DFT results

At the rVV10 level, Nb4ZrS9Te (P3m1) shows a mean density of states in a window of roughly ±0.4 eV centred on EF of 0.539 states/eV per atom, a Hill shear modulus of 27.37 GPa, a Hill Young's modulus EH of 68.02 GPa, a C11 of 134.7 GPa, a C12 of 32.36 GPa and a C13 of 14.40 GPa.
At the r2SCAN level, HfPtZn (P-62m) shows a mean density of states in a window of roughly ±0.4 eV centred on EF of 0.549 states/eV per atom and a maximum phonon frequency at Γ (simulation cell) of 203.7 cm^-1.
According to HSE06, ordered In0.5Ga1.5AsN (Pm) has a mean density of states in a window of roughly ±0.4 eV centred on EF of 0.045 states/eV per atom and an energy of mixing ΔE_mix (reference states: InGa3As4 and InGa3N4, both in space group Pm) of 244.5 meV atom⁻¹.
At the HLE17 level, TaNb5N6 (P-6m2) shows a mean density of states in a window of roughly ±0.4 eV centred on EF of 0.226 states/eV per atom.
According to r2SCAN+rVV10, Hf2SnPtSe8 (P3m1) (on the lattice of Hf2SnPtS8) has a mean density of states in a window of roughly ±0.4 eV centred on EF of 0.115 states/eV per atom.
At the HSE06 level, CaMgGa2Al (F222) shows a mean density of states in a window of roughly ±0.4 eV centred on EF of 0.210 states/eV per atom.
At the PBEsol level, MnNiAl2 (Cmmm) shows a mean density of states in a window of roughly ±0.4 eV centred on EF of 0.490 states/eV per atom, a spin polarization P close to the Fermi level of -24.09 %, a maximum phonon frequency at Γ (simulation cell) of 360.4 cm^-1 and a maximum spin magnetic moment on a single atom of 2.125 μB.
According to rev-vdW-DF2, PdPtGe2 (Pmn21) has a mean density of states in a window of roughly ±0.4 eV centred on EF of 0.292 states/eV per atom.
According to HSE06, 312 MAX phase Ti3C2Ge has a mean density of states in a window of roughly ±0.4 eV centred on EF of 0.257 states/eV per atom.
At the PBEsol level, In3AlPNSb2 (Pm) shows a mean density of states in a window of roughly ±0.4 eV centred on EF of 0.150 states/eV per atom, a Hill shear modulus of 25.56 GPa, a Hill Young's modulus EH of 67.33 GPa, a maximum phonon frequency at Γ (simulation cell) of 638.2 cm^-1, a νH of 0.317 and a longitudinal sound speed in the polycrystalline material of 4.136 km s⁻¹.
According to PBEsol, Ir2CoNiCu2Al6 (I4mm) has a mean density of states in a window of roughly ±0.4 eV centred on EF of 0.290 states/eV per atom, a Hill shear modulus of 98.20 GPa, a Hill Young's modulus EH of 249.6 GPa, a maximum phonon frequency at Γ (simulation cell) of 405.9 cm^-1, an energy of mixing ΔE_mix (reference states: IrCoCuAl3 and IrNiCuAl3, both in space group P4mm) of 1.184 meV atom⁻¹ and a νH of 0.271.
According to LDA, Sc8LiMg3 (Cm) has a mean density of states in a window of roughly ±0.4 eV centred on EF of 1.345 states/eV per atom.
According to WC, ordered Ir3Si0.5Ge0.5 (I-42m) has a mean density of states in a window of roughly ±0.4 eV centred on EF of 0.616 states/eV per atom.
According to optB88-vdW, Ir6Zn3ZrAl2 (Immm) (-0.75% biaxial strain in the (100) plane) has a mean density of states in a window of roughly ±0.4 eV centred on EF of 0.238 states/eV per atom.
At the rev-vdW-DF2 level, Ba5Ga (P4/mmm) shows a mean density of states in a window of roughly ±0.4 eV centred on EF of 1.289 states/eV per atom.
At the HSE06 level, Nb3CN2 (Ima2) shows a mean density of states in a window of roughly ±0.4 eV centred on EF of 0.190 states/eV per atom.